Simulation summary

compound  system  method  remark  result
polar orthorhombic (Pca21) ZrO2 with Ce on 6.25% of the cation sites  (111) film at +1% biaxial strain, one quasi-random Zr30Ce2O64 cell, uniform polarization reversal through the tetragonal structure  DFT-r2SCAN  not checked against measurements  ΔEsw (switching barrier) 27.7 meV per formula unit; total energy change on polarization reversal with the dopant configuration frozen 0.2 meV per formula unit; spontaneous polarization Ps (half the switched charge along c) 46.0 μC/cm²
polar o-HfO2 co-doped on the cation sublattice with Ba (3.12%) and Ta (6.25%)  stress-free, one quasi-random Hf29Ta2BaO64 cell, lowest unconstrained path found for polarization reversal in 32 formula units  HSE06 on r2SCAN+rVV10 geometries  not checked against measurements  ΔEsw (switching barrier) 56.3 meV per formula unit
polar orthorhombic (Pca21) ZrO2 with Ce on 12.5% of the cation sites  (111) film at +2% biaxial strain, one quasi-random Zr28Ce4O64 cell, lowest unconstrained path found for polarization reversal in 32 formula units  DFT (LDA)  not checked against measurements; its saddle is one of uniform reversal  ΔEsw (switching barrier) 8.0 meV per formula unit
Er-doped polar orthorhombic Hf0.5Zr0.5O2 (Pca2₁) with Er on 6.25% of cation sites and charge-compensating vacancies on 1.56% of O sites  (111) film at 0% biaxial strain, one quasi-random Hf15Zr15Er2O63 cell, lowest unconstrained path found for polarization reversal in 32 formula units  HSE06 on r2SCAN+rVV10 geometries  not checked against measurements  ΔEsw (switching barrier) 41.4 meV per formula unit